{"formula": "Cd3SbBr3", "sg": "Pm-3m", "xc": "r2SCAN", "DOS near EF (about ±0.4 eV) [states/eV per atom]": 0.154}